| Compound | Symmetry | System | Method | Remark | Result |
|---|---|---|---|---|---|
| FeLa2LiO6 | R-3, no. 148 | Ag(Li), site fraction 1/4 | vdW-DF-cx | not the ground state; doubtful: it includes the strain energy of another functional's geometry | substitution energy 4.77 eV |
| Fr2HCl | R-3m, no. 166 | Vac(Fr)^{0}, 28-atom supercell | SOGGA | - | total magnetization of the cell 0.999 μB; largest atomic spin magnetic moment 0.070 μB |
| Ta6CN2 | P-3m1, no. 164 | Vac(Ta)^{0} (site 2 of 3), 36-atom supercell, elemental reference states | HSE | doubtful: it includes the strain energy of another functional's geometry | formation energy E_f 2.95 eV |
| Ag8Sn | I4/mmm | Cu substituting for Ag (next to 10 Ag and 2 Sn), 1 in 24 | DFT-LDA | - | mean density of states in a window of roughly ±0.4 eV centred on E_F 0.275 states/eV per atom |